Simulation summary

bare W(110) surface, reaction imidazole → C3H3N2* + H* (by C-H scission), 1.13 nm² surface unit cell by rev-vdW-DF2//r2SCAN+rVV10 (remark: r2SCAN+rVV10 missed its lab check on barriers; a lower path may exist) => activation barrier (from the adsorbed state) 1.03 eV, transition-state energy (relative to the separated reactants) -1.45 eV
4-layer stack of InSe in AbbA BccB AbbA BaaB stacking, anion positions in capital letters, lowest atomic plane first by r2SCAN+rVV10 (remark: not checked against measurements) => share of the conduction band minimum on layer 1 from the bottom 20 %, share of the conduction band minimum on layer 2 from the bottom 32 %, share of the conduction band minimum on layer 3 from the bottom 30 %, share of the conduction band minimum on layer 4 from the bottom 19 %
interstitially incorporated Cu in amorphous CaMgSi<sub>2</sub>O<sub>6</sub>, q = 0, mean over supercells by DD-PBE0 on r2SCAN geometries (remark: not checked against measurements; a learned potential made the glass) => barrier to migrate 10 Å from its lowest site 1.45 eV
O(2×1)/Mo(110) with threefold-hollow adsorption at θ_O = 0.5, surface Mo atom (bonded to 2 O and 10 Mo, and to C of the adsorbate; 1.0 Å below the adsorbate-free surface's top heavy atom; one of 2 alike) beside intact adsorbed CoCp(CO)2, 0.89 nm⁻² coverage by r2SCAN+rVV10 => shortest bond length Mo-O 2.07 Å, longest bond length Mo-O 2.08 Å, shortest bond length Mo-Mo 2.63 Å, longest bond length Mo-Mo 3.32 Å, bond length Mo-C (to the adsorbate) 2.30 Å
HZO [Pc], F<sub>O</sub>, polar orthorhombic phase, Hf and Zr in alternate (001) planes, charge 0, spin 1/2, on the O site with 1 Hf and 2 Zr at a mean 2.11 Å, about C1 symmetry, nucleus: Hf with 7 O at 2.06 to 2.23 Å, 3.38 Å from the atom with the most spin by HSE06 => net spin on the atom (in its Voronoi cell) 0.018 electrons, net s spin on the atom (in its PAW sphere) 0.001 electrons, net d spin on the atom (in its PAW sphere) 0.017 electrons
alpha-alumina, (N<sub>O</sub>–V<sub>O</sub>) defect complex, minimum-energy configuration at every charge state by DD-r2SCAN (remark: not checked against measurements) => lowest principal value of the elastic dipole (positive if it expands the crystal) (charge -1, Fermi level at the valence band top) -2.8 eV, middle principal value of the elastic dipole (positive if it expands the crystal) (charge -1, Fermi level at the valence band top) 3.6 eV, highest principal value of the elastic dipole (positive if it expands the crystal) (charge -1, Fermi level at the valence band top) 9.0 eV
ferroelectric orthorhombic (Pca2_1) Hf<sub>0.5</sub>Zr<sub>0.5</sub>O<sub>2</sub>(111) sandwiched between short-circuited V-terminated VN(111) electrodes, single-domain ordered-alloy slab with 6 cation planes, rock-salt-structured VN strained to match it, abrupt contacts, P = 0 for cubic fluorite by RPBE on r2SCAN+rVV10 geometries (remark: the same calculation in HSE06 missed its lab check; the electrode is strained by up to 6.9%; an electrode reconstructed) => electron barrier (interface that the polarization points away from) 0.96 eV, electron barrier (interface that the polarization points toward) 0.87 eV, hole barrier (interface that the polarization points away from) 3.20 eV, hole barrier (interface that the polarization points toward) 3.29 eV
silicon (001) (clean, 2x1 reconstruction), band of the twist of SiH2 bonded to Cl and Si (one mode per cell) at the reacting site after the step SiH3Cl(g) → SiH2Cl* + H* (at the two atoms of one dimer (bare Si and bare Si)), 2.4 nm² supercell by r2SCAN+rVV10 (remark: the product may have lower forms) => harmonic wavenumber 681 cm-1, harmonic wavenumber with D in place of H 491 cm-1
gas-phase dissociative ionization e⁻ + SiMe3(OH) → SiMe2(OH)⁺ + CH3 + 2 e⁻ by r2SCAN-D4//ωB97X-D3(BJ) (remark: not checked against measurements) => thermochemical threshold energy at 0 K 9.92 eV
bare Ru(0001) surface, reaction Ru(tmm)(CO)3 → Ru(tmm)(CO)2* + CO* (Ru(tmm)(CO)3 = tricarbonyl(trimethylenemethane)ruthenium) at a full inhibitor layer of 1,2,4-triazole (bound by triazole → C2H3N3*; 3.8 per nm²), less one molecule per cell,, 1.57 nm² surface unit cell by rev-vdW-DF2//r2SCAN+rVV10 (remark: not checked against measurements; the inhibitors move aside, over an unknown barrier; the top may be a constrained point on the way into the layer) => transition-state energy (relative to the separated reactants) -0.42 eV, shift of the transition-state energy by the inhibitor (inhibited less uninhibited surface, each at its best site) 2.91 eV
CdTe [F-43m], F on Te's site at the intrinsic stacking fault on (111), charge +1 by HSE06 on r2SCAN geometries (remark: not checked against measurements) => segregation energy (on the site nearest the fault plane, negative if bound, from the side of the polar fault on which the guest's energy is lower) -0.011 eV, segregation energy (on the lowest site near the fault, negative if bound, from the side of the polar fault on which the guest's energy is lower) -0.021 eV
amorphous In-Ga-Zn oxide (In:Ga:Zn = 2:1:1), O atom (bonded to 1 In and 3 Zn at 1.93 to 2.24 Å), defect-free, quenched sample 6 by r²SCAN (remark: such values missed their lab check; a learned potential made the glass) => quadrupole coupling C_Q of ¹⁷O 4.37 MHz, field-gradient asymmetry η 0.53
4H-SiC(0001), with one H on each top Si atom, after adsorbing 1.0 HF per nm², surface unit cell of 0.98 nm² by r2SCAN+rVV10 (remark: a rebuilt layer, which a real surface needn't reach; on the hexagonally stacked one of this polytype's two terraces) => mean Bader charge (added F bonded to 1 Si) -0.88 e, mean F-Si bond length (added F bonded to 1 Si) 1.608 Å
Ruddlesden-Popper Sr3Ti2O7 with 2 Al for Ti and 1 O vacancy in 2 formula units, lowest arrangement found, stress-free, space group Cmmm, the ideal Ruddlesden-Popper cell's axes a ≤ b, single domain at 0 K and fixed strain by PBEsol (remark: the same calculation in r2SCAN+rVV10 missed its lab check) => mean static permittivity 24.2, static permittivity along a 26.6, static permittivity along b 26.6, static permittivity along c 19.4
Rh(CH2CHCHCH2) adsorbed on Rh(211) by r2SCAN+rVV10//rev-vdW-DF2 (remark: the same calculation in rev-vdW-DF2 missed its lab check; the slab's lower magnetic state isn't used) => formation energy (against Rh(s), CH4(g) and H2(g)) 2.61 eV
MoOCl* → MoCl* + O* on the Si-terminated tetragonal MoSi<sub>2</sub>(112) surface by harmonic transition-state theory on rev-vdW-DF2 (remark: this method missed its lab check on barriers) => log10 of the forward rate constant in s⁻¹ (200 °C) 2.2, log10 of the forward rate constant in s⁻¹ (300 °C) 4.1, log10 of the forward rate constant in s⁻¹ (400 °C) 5.4, log10 of the backward rate constant in s⁻¹ (300 °C, per site at unit coverages) 3.5